Relaxed structures from a DFT study of these cases:
- tetrakis(dimethylamido)hafnium adsorbed on a full inhibitor layer of (dimethylamino)dimethyl(octyl)silane (bound by SiMe2(nOct)(NMe2) + H* → SiC10H23* + C2H7N; 2.8 per nm²) on amorphous SiO2 with 4.1 OH per nm²
- the reaction O-H* + Hf(NMe2)4 → O-Hf(NMe2)3* + HNMe2 (Hf(NMe2)4 = tetrakis(dimethylamido)hafnium) at a full inhibitor layer of (dimethylamino)dimethyl(octyl)silane (bound by SiMe2(nOct)(NMe2) + H* → SiC10H23* + C2H7N; 2.8 per nm²) on amorphous SiO2 with 4.1 OH per nm²
- the reaction O-[C10H23Si]* + Hf(NMe2)4 → O-Hf(NMe2)3* + [C10H23Si]NMe2 (Hf(NMe2)4 = tetrakis(dimethylamido)hafnium) at a full inhibitor layer of (dimethylamino)dimethyl(octyl)silane (bound by SiMe2(nOct)(NMe2) + H* → SiC10H23* + C2H7N; 2.8 per nm²) on amorphous SiO2 with 4.1 OH per nm²
- tetrakis(dimethylamido)hafnium adsorbed on a full inhibitor layer of (dimethylamino)dimethyl(octyl)silane (bound by SiMe2(nOct)(NMe2) + H* → SiC10H23* + C2H7N; 2.8 per nm²), less one molecule per cell, on amorphous SiO2 with 4.1 OH per nm²
- the reaction O-H* + Hf(NMe2)4 → O-Hf(NMe2)3* + HNMe2 (Hf(NMe2)4 = tetrakis(dimethylamido)hafnium) at a full inhibitor layer of (dimethylamino)dimethyl(octyl)silane (bound by SiMe2(nOct)(NMe2) + H* → SiC10H23* + C2H7N; 2.8 per nm²), less one molecule per cell, on amorphous SiO2 with 4.1 OH per nm²
- the reaction O-[C10H23Si]* + Hf(NMe2)4 → O-Hf(NMe2)3* + [C10H23Si]NMe2 (Hf(NMe2)4 = tetrakis(dimethylamido)hafnium) at a full inhibitor layer of (dimethylamino)dimethyl(octyl)silane (bound by SiMe2(nOct)(NMe2) + H* → SiC10H23* + C2H7N; 2.8 per nm²), less one molecule per cell, on amorphous SiO2 with 4.1 OH per nm²

They can include metastable forms and reference structures, such as a clean host or a free molecule. Learned potentials proposed many of the starting structures, and made any amorphous part.

A slab (C40H100O60Si33), relaxed in r2SCAN+rVV10 with the first 34 atoms held:
233
Lattice="12.0481 0 0 -0.1842 12.0409 0 0 0 37.5" pbc="T T F"
H 6.495 8.504 6
H 1.397 2.37 6.221
H 5.891 4.253 6.189
H 11.44 11.547 6.236
O 0.269 11.591 6.618
O 0.771 2.226 6.933
O 8.161 3.645 7.092
H 10.633 4.226 7.212
Si 6.606 3.958 7.436
Si 6.571 8.685 7.449
Si 0.771 0.764 7.654
O 7.192 10.182 7.743
H 2.94 4.14 7.884
Si 9.444 3.98 8.027
O 5.941 2.668 8.148
O 7.549 7.546 8.092
O 5.076 8.57 8.086
O 2.237 0.405 8.21
O 6.488 5.182 8.481
O 9.145 0.083 8.704
O 11.695 0.874 8.784
O 9.067 5.368 8.81
O 3.884 10.753 8.875
O 9.703 2.679 8.951
Si 7.654 6.183 8.968
Si 7.948 10.878 9.001
Si 3.326 0.06 9.347
Si 10.2 1.178 9.301
Si 4.285 9.267 9.312
O 8.806 9.659 9.647
O 2.968 8.441 9.835
O 6.863 11.426 10.101
O 5.329 9.28 10.562
O 2.308 11.819 10.685
Si 3.002 4.29 9.332
O 3.001 5.886 9.464
O 4.476 1.162 9.664
Si 5.365 2.517 9.671
O 4.371 3.74 9.991
O 1.786 3.59 10.152
O 7.305 6.439 10.527
Si 2.849 7.02 10.572
O 6.53 2.644 10.816
O 10.321 1.08 10.911
Si 9.202 9.467 11.209
O 1.406 6.803 11.28
O 10.699 9.975 11.453
O 11.726 3.23 11.592
O 4.138 7.023 11.574
Si 1.292 3.307 11.672
O 9 7.957 11.72
Si 7.1 11.464 11.708
O 9.049 3.142 11.832
Si 4.961 8.398 11.907
Si 10.454 2.311 11.97
Si 7.593 2.442 12.03
Si 7.656 7.081 11.961
Si 1.987 0.294 12.124
O 7.882 0.857 12.099
O 8.198 10.366 12.09
O 1.971 1.925 12.221
O 0.298 11.826 12.311
O 6.403 7.989 12.507
O 1.685 4.579 12.631
Si 1.155 6.121 12.734
O 5.84 11.215 12.694
O 3.948 9.238 12.846
Si 11.427 10.587 12.755
O 7.95 5.991 13.106
O 11.688 6.161 13.314
O 0.29 9.357 13.286
O 2.703 11.61 13.261
O 10.739 1.772 13.466
O 7.113 2.809 13.547
O 1.942 7.152 13.733
O 10.363 11.199 13.822
Si 3.327 10.271 13.927
Si 1.148 8.463 14.33
Si 5.919 11.233 14.341
Si 10.275 0.621 14.514
Si 8.283 6.234 14.688
O 6.18 0.716 14.829
O 8.729 0.98 14.834
Si 7.348 1.818 14.829
O 9.701 7.018 14.805
H 7.175 9.409 14.8
H 4.329 5.973 14.883
Si 11.236 6.552 14.855
O 2.278 9.472 14.878
O 7.143 10.367 14.926
O 4.507 10.716 14.912
H 2.279 3.98 15.217
H 0.993 2.768 15.317
O 7.135 7.195 15.316
O 0.082 7.836 15.372
H 5.355 4.656 15.468
O 8.517 4.861 15.477
H 7.853 4.202 15.732
O 11.507 5.329 15.838
C 4.834 5.57 15.767
O 11.084 0.652 15.909
C 1.611 3.455 15.902
H 10.312 9.504 15.888
O 7.177 2.677 16.193
H 4.266 8.633 16.205
H 1.323 11.377 16.438
H 4.059 5.283 16.482
Si 5.982 6.853 16.477
H 8.917 10.374 16.513
H 2.228 2.847 16.57
C 9.95 10.09 16.731
Si 0.512 4.596 16.879
C 5.07 8.405 16.903
H 5.734 9.271 16.943
H 2.184 6.396 17.149
Si 11.018 11.555 17.137
H 0.773 9.94 17.251
C 0.763 11.037 17.316
H 7.409 11.88 17.285
H 4.37 2.488 17.377
H 5.648 11.928 17.409
H 10.942 2.875 17.495
H 8.7 7.4 17.505
H 9.934 9.433 17.604
Si 6.778 2.156 17.749
H 7.373 5.298 17.742
C 6.757 0.298 17.818
C 1.486 5.887 17.826
H 3.422 10.822 17.817
H 4.617 8.297 17.891
C 6.928 6.267 17.978
C 5.088 2.822 18.131
C 11.536 3.599 18.057
H 5.08 3.913 18.148
H 0.803 6.668 18.185
C 8.044 7.24 18.368
H 9.055 2.535 18.5
H 1.883 0.493 18.577
H 10.856 4.225 18.639
H 7.623 8.225 18.607
C 1.513 11.452 18.587
H 9.494 0.415 18.691
H 2.788 4.372 18.679
C 2.831 10.701 18.734
C 10.559 0.183 18.756
H 0.122 3.046 18.755
H 8.068 3.92 18.844
H 6.249 6.099 18.824
H 2.611 9.627 18.799
C 8.079 2.828 18.896
H 3.944 6.58 18.901
H 10.701 7.74 18.928
H 6.64 12.031 18.864
C 2.249 5.271 19.007
H 11.082 1.06 19.134
H 4.741 2.466 19.105
H 5.443 10.205 19.155
H 9.268 5.752 19.311
C 8.894 6.758 19.537
H 0.898 11.261 19.475
H 10.481 11.426 19.5
C 3.25 6.213 19.665
H 4.174 0.118 19.817
H 1.532 4.925 19.763
C 10.079 7.667 19.83
C 3.671 11.114 19.937
H 2.726 7.1 20.044
H 9.721 8.684 20.035
C 4.903 10.233 20.105
H 7.699 10.337 20.14
H 0.628 8.247 20.305
H 4.587 9.2 20.293
C 7.982 2.409 20.366
H 4.632 4.73 20.374
H 8.269 6.655 20.435
H 8.046 1.317 20.457
H 7.007 2.692 20.783
H 10.061 2.733 20.779
C 4.049 5.563 20.788
H 11.306 6.173 20.775
H 5.584 7.07 20.756
H 3.06 11.084 20.848
C 10.943 7.189 20.989
H 7.095 8.929 20.979
H 9.05 4.13 21.087
C 7.231 10.012 21.078
C 9.094 3.039 21.199
C 0.087 8.104 21.248
C 5.863 10.674 21.204
H 5.987 11.765 21.172
H 3.364 5.114 21.519
C 4.989 6.526 21.501
H 11.771 9.098 21.541
H 6.555 5.12 21.935
H 10.323 7.107 21.89
H 1.439 6.61 21.998
H 4.399 7.287 22.027
H 9.131 9.825 22.125
C 8.159 10.309 22.246
H 5.435 10.452 22.19
C 1.054 7.588 22.31
H 8.333 11.384 22.343
H 1.922 8.254 22.353
C 5.932 5.842 22.481
H 7.4 7.41 22.504
C 9.054 2.693 22.68
H 9.032 1.605 22.808
H 11.166 2.811 23.062
H 8.121 3.07 23.118
H 10.33 4.339 23.222
H 5.349 5.255 23.203
C 6.834 6.816 23.229
H 7.728 9.959 23.187
C 10.243 3.267 23.441
H 8.451 5.436 23.622
H 11.666 6.753 23.717
C 0.44 7.471 23.699
H 6.213 7.529 23.784
H 0.046 8.434 24.034
C 7.804 6.121 24.173
H 1.179 7.14 24.431
H 8.444 6.836 24.695
C 10.16 3.07 24.948
H 7.271 5.535 24.927
H 10.092 1.998 25.174
H 0.222 3.23 25.322
H 9.231 3.518 25.32
H 11.399 4.742 25.47
C 11.341 3.672 25.698
C 11.249 3.473 27.205
H 11.213 2.411 27.457
H 10.344 3.936 27.605
H 0.055 3.91 27.723

A slab (C40H100O60Si33), relaxed in r2SCAN+rVV10 with the first 34 atoms held:
233
Lattice="12.0481 0 0 -0.1842 12.0409 0 0 0 37.5" pbc="T T F"
H 6.495 8.504 6
H 1.397 2.37 6.221
H 5.891 4.253 6.189
H 11.44 11.547 6.236
O 0.269 11.591 6.618
O 0.771 2.226 6.933
O 8.161 3.645 7.092
H 10.633 4.226 7.212
Si 6.606 3.958 7.436
Si 6.571 8.685 7.449
Si 0.771 0.764 7.654
O 7.192 10.182 7.743
H 2.94 4.14 7.884
Si 9.444 3.98 8.027
O 5.941 2.668 8.148
O 7.549 7.546 8.092
O 5.076 8.57 8.086
O 2.237 0.405 8.21
O 6.488 5.182 8.481
O 9.145 0.083 8.704
O 11.695 0.874 8.784
O 9.067 5.368 8.81
O 3.884 10.753 8.875
O 9.703 2.679 8.951
Si 7.654 6.183 8.968
Si 7.948 10.878 9.001
Si 3.326 0.06 9.347
Si 10.2 1.178 9.301
Si 4.285 9.267 9.312
O 8.806 9.659 9.647
O 2.968 8.441 9.835
O 6.863 11.426 10.101
O 5.329 9.28 10.562
O 2.308 11.819 10.685
Si 3.009 4.284 9.331
O 3.012 5.881 9.46
O 4.477 1.16 9.663
Si 5.374 2.513 9.682
O 4.376 3.736 9.994
O 1.787 3.585 10.145
O 7.277 6.456 10.512
Si 2.855 7.017 10.563
O 10.317 1.073 10.91
O 6.519 2.628 10.853
Si 9.207 9.465 11.206
O 1.407 6.8 11.261
O 10.699 9.978 11.464
O 11.714 3.23 11.583
O 4.141 7.021 11.568
Si 1.282 3.301 11.662
O 8.994 7.952 11.706
Si 7.099 11.449 11.711
O 9.035 3.124 11.848
Si 7.639 7.092 11.942
Si 4.954 8.404 11.908
Si 10.446 2.305 11.968
Si 1.992 0.288 12.129
O 7.873 0.837 12.127
Si 7.58 2.423 12.081
O 8.208 10.361 12.088
O 1.955 1.919 12.216
O 0.315 11.795 12.343
O 6.395 7.997 12.514
O 1.68 4.577 12.616
Si 1.16 6.121 12.714
O 5.848 11.146 12.692
O 3.921 9.23 12.839
Si 11.422 10.57 12.78
O 7.924 5.972 13.055
O 11.684 6.156 13.279
O 0.255 9.313 13.297
O 2.734 11.627 13.262
O 10.752 1.758 13.455
O 7.138 2.779 13.609
O 1.953 7.149 13.711
Si 3.33 10.274 13.928
O 10.372 11.185 13.863
H 4.644 5.71 14.052
Si 1.152 8.445 14.327
Si 5.953 11.178 14.34
Si 10.318 0.623 14.535
Si 8.293 6.205 14.622
H 5.623 4.383 14.689
O 9.657 7.096 14.721
O 6.244 0.661 14.79
Si 11.183 6.584 14.786
H 7.165 9.337 14.843
O 8.796 1.009 14.92
Si 7.379 1.804 14.913
O 2.251 9.495 14.865
O 7.166 10.298 14.932
O 4.529 10.671 14.914
H 0.568 2.71 15.022
C 4.959 5.202 14.97
H 1.797 3.976 15.122
O 8.531 4.747 15.282
O 7.112 7.046 15.34
H 4.063 4.767 15.422
O 0.106 7.765 15.363
C 1.159 3.312 15.714
H 4.485 8.45 15.678
H 9.362 4.648 15.761
O 11.248 5.328 15.774
O 11.226 0.698 15.864
Si 5.768 6.417 16.125
O 7.121 2.494 16.346
H 1.821 2.643 16.263
H 4.104 1.975 16.42
H 10.898 9.698 16.408
H 3.56 7.26 16.543
C 4.54 7.758 16.521
H 0.563 10.105 16.609
Si 0.077 4.362 16.799
H 10.145 2.898 17.092
C 11.62 10.196 17.057
H 6.951 11.654 17.09
H 1.973 5.798 17.332
H 5.216 11.622 17.34
Si 11.195 11.974 17.341
C 4.451 2.361 17.383
H 4.293 3.442 17.394
H 3.534 10.27 17.388
H 7.087 4.833 17.458
Si 6.237 1.886 17.633
C 6.332 0.018 17.704
C 10.762 3.519 17.747
C 6.429 5.67 17.692
H 8.863 11.365 17.748
C 4.729 8.536 17.822
H 5.658 9.12 17.779
H 0.955 1.698 17.85
C 1.147 5.389 17.93
H 11.649 9.651 18.006
H 2.624 8.933 18.054
C 3.572 9.481 18.145
C 9.746 0.013 18.227
H 1.615 0.129 18.216
H 9.295 1.006 18.222
H 3.824 1.916 18.163
H 10.117 4.289 18.185
H 7.006 6.42 18.243
C 0.713 0.747 18.326
H 0.597 6.256 18.314
H 5.635 5.317 18.351
H 11.117 2.891 18.562
H 2.102 3.604 18.733
H 4.853 7.832 18.654
H 6.307 11.703 18.723
C 1.724 4.569 19.095
H 3.669 5.465 19.107
C 6.859 2.599 19.247
H 7.954 2.604 19.281
H 6.56 3.646 19.311
H 9.669 11.736 19.267
C 3.68 10.069 19.554
H 3.146 11.025 19.62
C 0.432 0.984 19.817
H 0.925 4.329 19.807
C 2.849 5.296 19.817
H 4.731 10.298 19.766
H 11.524 1.507 19.94
H 5.466 1.154 20.143
H 2.497 6.293 20.103
H 1.192 1.659 20.232
H 11.585 11.021 20.248
H 7.908 0.381 20.355
C 6.3 1.803 20.447
H 3.559 8.114 20.421
H 2.06 9.012 20.494
C 3.147 9.11 20.613
H 1.204 11.307 20.693
C 0.211 11.77 20.682
H 3.599 3.536 20.816
C 7.359 0.94 21.121
C 3.378 4.582 21.057
H 5.517 4.92 21.123
H 5.872 2.486 21.185
H 4.554 6.343 21.44
H 8.1 1.595 21.6
C 4.618 5.268 21.645
H 5.945 11.3 21.613
H 2.583 4.558 21.814
C 3.475 9.488 22.05
C 12.006 0.038 22.109
H 10.971 0.403 22.101
H 8.431 10.84 22.123
C 6.615 11.995 22.135
H 4.563 9.523 22.171
H 3.118 10.505 22.267
H 0.567 0.865 22.496
H 11.336 10.057 22.668
H 3.182 7.493 22.784
H 6.174 0.48 22.868
C 7.701 11.209 22.858
H 1.801 8.539 23.017
H 6.693 9.315 22.98
H 0.93 10.539 23.046
C 2.895 8.511 23.067
C -0.108 10.89 23.051
H 4.265 2.982 23.197
H 5.988 3.295 23.152
C 4.787 5.076 23.151
H 5.609 5.708 23.509
H 8.256 11.885 23.52
C 5.046 3.64 23.592
H 3.883 5.444 23.654
C 7.171 10.029 23.662
H 9.063 9.024 23.782
H 6.38 10.372 24.341
H 7.331 7.347 24.483
C 3.363 8.79 24.488
C 8.25 9.31 24.46
C 11.532 11.199 24.485
H 10.483 11.517 24.506
H 4.447 8.683 24.566
H 0.251 0.014 24.85
H 3.113 9.811 24.791
C 5.11 3.503 25.107
H 11.147 9.166 25.068
H 2.907 8.106 25.207
C 7.733 8.078 25.19
H 8.689 10.008 25.18
H 5.307 2.475 25.413
H 0.728 9.71 25.401
C 11.727 10.021 25.431
H 5.901 4.133 25.523
H 4.167 3.817 25.565
H 8.522 7.588 25.764
H 6.93 8.341 25.883
C 11.329 10.34 26.866
H 10.276 10.623 26.928
H -0.133 11.175 27.258
H 11.484 9.486 27.527

A slab (C48H124HfN4O60Si33), relaxed in r2SCAN+rVV10 with the first 34 atoms held:
270
Lattice="12.0481 0 0 -0.1842 12.0409 0 0 0 37.5" pbc="T T F"
H 6.495 8.504 6
H 1.397 2.37 6.221
H 5.891 4.253 6.189
H 11.44 11.547 6.236
O 0.269 11.591 6.618
O 0.771 2.226 6.933
O 8.161 3.645 7.092
H 10.633 4.226 7.212
Si 6.606 3.958 7.436
Si 6.571 8.685 7.449
Si 0.771 0.764 7.654
O 7.192 10.182 7.743
H 2.94 4.14 7.884
Si 9.444 3.98 8.027
O 5.941 2.668 8.148
O 7.549 7.546 8.092
O 5.076 8.57 8.086
O 2.237 0.405 8.21
O 6.488 5.182 8.481
O 9.145 0.083 8.704
O 11.695 0.874 8.784
O 9.067 5.368 8.81
O 3.884 10.753 8.875
O 9.703 2.679 8.951
Si 7.654 6.183 8.968
Si 7.948 10.878 9.001
Si 3.326 0.06 9.347
Si 10.2 1.178 9.301
Si 4.285 9.267 9.312
O 8.806 9.659 9.647
O 2.968 8.441 9.835
O 6.863 11.426 10.101
O 5.329 9.28 10.562
O 2.308 11.819 10.685
Si 3.013 4.304 9.314
O 3.113 5.899 9.402
O 4.484 1.148 9.657
Si 5.364 2.506 9.68
O 4.345 3.707 10.003
O 1.735 3.695 10.109
Si 2.878 7.008 10.516
O 7.376 6.384 10.581
O 10.28 1.07 10.908
O 6.484 2.618 10.875
O 1.389 6.796 11.103
Si 9.179 9.445 11.215
O 10.646 10.062 11.402
O 11.667 3.234 11.538
Si 1.23 3.37 11.614
O 4.123 7.024 11.565
Si 7.089 11.433 11.704
O 8.987 3.138 11.806
O 8.986 7.946 11.78
Si 10.397 2.323 11.937
Si 4.95 8.402 11.9
Si 1.971 0.375 12.086
O 1.969 2.008 12.129
Si 7.555 2.414 12.09
Si 7.664 7.017 12.066
O 8.193 10.353 12.097
O 7.836 0.827 12.154
O 0.263 11.954 12.283
O 6.373 7.945 12.51
O 1.546 4.66 12.576
Si 1.055 6.215 12.569
O 5.829 11.068 12.645
Si 11.394 10.692 12.68
O 3.885 9.264 12.778
O 11.543 6.404 12.991
O 0.317 9.46 13.063
O 2.717 11.727 13.223
O 7.907 6.017 13.345
O 10.654 1.809 13.439
H 4.816 5.829 13.412
O 7.174 2.78 13.639
O 1.85 7.226 13.58
Si 3.302 10.346 13.841
O 10.359 11.244 13.822
Si 1.109 8.575 14.147
H 0.404 2.723 14.343
H 5.65 4.536 14.278
Si 5.957 11.052 14.288
C 4.936 5.356 14.385
Si 10.312 0.669 14.541
Si 11.151 6.733 14.548
H 3.969 4.912 14.65
O 6.366 0.528 14.674
H 1.969 3.486 14.672
O 9.626 7.194 14.73
O 2.18 9.605 14.749
Si 7.35 1.761 14.922
O 7.086 10.095 14.911
O 4.491 10.696 14.854
Si 8.191 6.41 14.975
H 4.131 8.297 15.022
H 6.946 9.128 14.959
O 8.83 1.09 15.062
C 1.082 3.045 15.128
O -0.026 8 15.14
H 4.016 1.037 15.418
O 11.634 5.477 15.405
O 6.862 7.325 15.353
H 1.399 2.156 15.673
O 11.311 0.71 15.803
Si 5.426 6.504 15.769
H 3.153 7.199 15.925
C 4.091 7.769 15.973
H 3.76 2.661 16.063
C 4.019 1.632 16.328
O 6.797 2.408 16.297
Si 0.304 4.262 16.279
O 8.422 5.554 16.316
H 0.019 9.816 16.396
H 10.296 8.993 16.622
H 10.01 4.149 16.803
H 10.512 6.615 16.782
H 3.397 9.611 16.839
H 1.362 10.873 16.814
H 2.632 4.684 16.861
H 8.731 8.273 16.948
H 6.565 11.479 16.949
H 3.224 1.263 16.985
H 6.276 4.612 17.117
C 4.026 8.767 17.131
C 0.362 10.551 17.115
H 10.716 2.596 17.172
C 10.886 3.665 17.244
H 9.057 11.087 17.248
Si 11.526 0.007 17.299
Si 5.625 1.664 17.269
H 4.561 4.945 17.346
C 5.546 5.408 17.254
H 5.014 9.189 17.322
C 1.692 4.911 17.375
H 1.652 6 17.422
C 9.734 8.419 17.354
N 10.363 7.122 17.646
H 0.328 7.751 17.65
C 6.037 11.995 17.75
H 8.44 3.022 17.756
H 0.665 2.055 17.945
H 7.221 9.152 17.927
C 9.615 11.732 17.932
H 9.253 0.635 17.98
H 5.176 11.375 18.018
H 2.494 7.681 18.142
H 0.46 10.061 18.088
H 5.74 5.935 18.186
H 10.926 3.911 18.308
C 11.649 7.298 18.324
H 9.662 8.978 18.287
C 3.444 8.163 18.399
C 0.475 1.111 18.451
H 4.283 3.21 18.529
H 1.462 0.643 18.573
Hf 8.574 6.068 18.595
H 6.708 12.016 18.61
H 2.05 3.273 18.736
H -0.034 6.336 18.671
C 5.131 2.596 18.838
C 8.412 2.948 18.838
C 1.724 4.317 18.791
H 4.087 7.356 18.765
H 9.589 11.283 18.928
C 7.016 8.873 18.96
H 7.613 2.248 19.101
H 9.344 2.49 19.191
H 5.867 3.3 19.229
H 0.713 4.278 19.211
N 7.208 7.458 19.205
H 11.509 7.94 19.191
H 5.98 9.156 19.167
H 2.485 9.933 19.177
H 3.649 5.043 19.43
H 4.196 0.728 19.467
N 8.211 4.238 19.458
C 3.179 9.156 19.525
H 7.642 9.509 19.61
H 10.879 1.672 19.743
C 11.926 1.367 19.838
C 2.615 5.037 19.791
H 4.106 9.682 19.782
C 4.649 1.616 19.93
H 2.315 6.083 19.855
H 11.463 11.3 20.248
H 0.39 2.208 20.321
N 9.672 6.489 20.332
H 6.669 0.975 20.389
H 10.652 4.623 20.388
C 6.497 7.073 20.418
H 5.452 7.407 20.38
H 3.839 2.075 20.504
H 6.479 5.99 20.548
H 1.734 7.908 20.51
H 8.981 8.445 20.691
C 12 0.162 20.767
H 11.686 6.002 20.823
C 2.627 8.485 20.778
C 5.726 1.156 20.912
C 8.023 4.039 20.887
C 10.663 5.594 20.891
H 4.822 11.192 20.915
H 0.818 12.011 21.018
H 2.424 3.311 21.061
H 7.033 3.617 21.101
H 3.36 7.749 21.136
C 9.707 7.727 21.073
H 10.702 8.211 21.05
C 2.565 4.393 21.177
H 8.763 3.328 21.286
H 6.952 7.513 21.318
H 4.697 4.389 21.379
H 8.126 4.973 21.436
H 5.934 1.958 21.629
H 1.682 4.743 21.725
H 1.353 9.963 21.669
C 5.15 11.931 21.654
H 10.142 0.556 21.776
H 7.147 11.168 21.834
C 2.284 9.441 21.914
C 11.187 0.348 22.043
C 3.824 4.627 22.002
H 10.481 5.411 21.963
H 3.058 10.208 21.987
H 9.488 7.563 22.143
H 4.463 0.086 22.292
H 3.916 5.691 22.256
H 5.49 9.319 22.284
H 10.671 10.303 22.445
C 6.269 11.312 22.479
H 11.546 1.24 22.573
H 1.226 6.892 22.609
H 3.801 2.725 22.99
C 11.058 11.185 22.973
H 0.068 8.145 23.054
H 7.853 9.146 23.092
C 5.873 9.97 23.083
H 0.056 10.959 23.211
C 3.886 3.785 23.268
C 1.035 7.705 23.313
C 2.141 8.752 23.269
H 6.584 12.001 23.273
H 6.028 3.855 23.399
H 3.099 8.285 23.529
H 6.264 7.243 23.553
C 7.017 9.262 23.794
H 5.038 10.111 23.78
H 3.018 4.001 23.904
H 1.954 9.51 24.039
C 5.168 3.989 24.065
H 9.239 11.599 24.053
H 0.944 7.263 24.308
C 6.619 7.902 24.35
C 10.289 11.37 24.274
H 5.215 5.027 24.414
H 7.39 9.899 24.603
H 9.906 9.293 24.671
H 10.87 0.202 24.807
H 7.457 7.405 24.843
H 5.278 1.998 24.912
H 5.811 7.999 25.08
C 5.284 3.039 25.249
C 10.363 10.149 25.182
H 11.415 9.881 25.337
H 6.206 3.202 25.81
H 4.446 3.165 25.938
H 8.638 10.643 26.405
C 9.689 10.368 26.529
H 10.173 11.179 27.079
H 9.727 9.473 27.152
